First-principles data

MS-B86bl gives In3AlNSb3 in P3m1 a density of states within about 0.2 eV of the Fermi energy of 0.170 states/eV per atom.
r2SCAN meta-GGA predicts that Rb2Al2As2O in C2/m (remark: doubtful) has a hole conductivity effective mass (directional harmonic mean) of 0.492 m_e.